laurionite-type Pb(OH)I; r2SCAN meta-GGA; isochoric specific heat at 298 K 0.225 J/(g K)
MgNi₄O₈ (R3̄m, rhombohedral); r²SCAN+U; isochoric specific heat at 298 K 0.569 J/(g K)
Na₂CuSbS₃ (P2₁/c, monoclinic); r2SCAN meta-GGA; isochoric specific heat at 298 K 0.499 J/(g K)
Ca6PtO8 (Fm-3m); r2SCAN meta-GGA; isochoric specific heat at 298 K 0.539 J/(g K)
Zn₂Ge₃O₈ (P4₃32, cubic); r2SCAN meta-GGA; isochoric specific heat at 298 K 0.487 J/(g K)
SbB₃O₆ (C2, monoclinic); r2SCAN meta-GGA; isochoric specific heat at 298 K 0.557 J/(g K)
NbOCl3 (P-421m); r²SCAN+rVV10; isochoric specific heat at 298 K 0.503 J/(g K)
Lu₂Si₂O₇ (P4₃2₁2, tetragonal); r2SCAN meta-GGA; isochoric specific heat at 298 K 0.361 J/(g K)
Cu₂Al₂TeS₃ (C2, monoclinic); r2SCAN meta-GGA; isochoric specific heat at 298 K 0.438 J/(g K)
Na₂NiO₂ (Cmc2₁, orthorhombic); r²SCAN+U; isochoric specific heat at 298 K 0.740 J/(g K)
Co₂Si(P₂O₇)₂ (C2/c, monoclinic); r²SCAN+U; isochoric specific heat at 298 K 0.663 J/(g K)
GdBiO3 (R-3); r2SCAN meta-GGA; isochoric specific heat at 298 K 0.258 J/(g K)
NaCdPO₄ (Pnma, orthorhombic); r2SCAN meta-GGA; isochoric specific heat at 298 K 0.540 J/(g K)
albite NaAlSi₃O₈; r2SCAN meta-GGA; isochoric specific heat at 298 K 0.778 J/(g K)
β-U₃O₈; r²SCAN+U; isochoric specific heat at 298 K 0.268 J/(g K)
Cu₂GaAlTe₄ (I4̄, tetragonal); r²SCAN+rVV10; isochoric specific heat at 298 K 0.258 J/(g K)
SrZn(SeO4)2 (R-3); r2SCAN meta-GGA; isochoric specific heat at 298 K 0.508 J/(g K)
Cu₂ZnO₄ (I4₁/amd, tetragonal); r2SCAN meta-GGA; isochoric specific heat at 298 K 0.508 J/(g K)
BaLaMnNbO₆ (P1, triclinic); r²SCAN+U; isochoric specific heat at 298 K 0.396 J/(g K)
Ag₂SO₄ (I4̄2m, tetragonal); r2SCAN meta-GGA; isochoric specific heat at 298 K 0.406 J/(g K)
Mg₂Co₃O₈ (P1̄, triclinic); r²SCAN+U; isochoric specific heat at 298 K 0.635 J/(g K)
Ga₂P₃O₉F₃ (P6₃/m, hexagonal); r2SCAN meta-GGA; isochoric specific heat at 298 K 0.638 J/(g K)
Li₂UO₄ (Pnma, orthorhombic); r2SCAN meta-GGA; isochoric specific heat at 298 K 0.431 J/(g K)
RbLiTeO₃·2H₂O (P1, triclinic); r2SCAN meta-GGA; isochoric specific heat at 298 K 0.594 J/(g K)
Cu₃In₃O₈ (P2₁/c, monoclinic); r2SCAN meta-GGA; isochoric specific heat at 298 K 0.413 J/(g K)
Cs₂V₂O₆·H₂O (Pbcm, orthorhombic); r2SCAN meta-GGA; isochoric specific heat at 298 K 0.474 J/(g K)
TiAuIn (F4̄3m, cubic); r2SCAN meta-GGA; isochoric specific heat at 298 K 0.198 J/(g K)
SrBi₂O₆ (P6₃/mcm, hexagonal); r2SCAN meta-GGA; isochoric specific heat at 298 K 0.298 J/(g K)
YFeW₂O₈ (P1̄, triclinic); r²SCAN+U; isochoric specific heat at 298 K 0.353 J/(g K)
In₃PO₄ (P6₃, hexagonal); r2SCAN meta-GGA; isochoric specific heat at 298 K 0.353 J/(g K)
ilmenite NaSbO₃; r2SCAN meta-GGA; isochoric specific heat at 298 K 0.489 J/(g K)
CuMgO₂ (I4₁/amd, tetragonal); r2SCAN meta-GGA; isochoric specific heat at 298 K 0.655 J/(g K)